SevenNet-0 (machine-learned potential) predicts that Cd10 S1 Se9 (space group Cm, no. 8) (+1.5% shear strain between [010] and [100]) has an energy relative to the unstrained cell of 0.310 meV/atom and a shear stress of 0.224 GPa.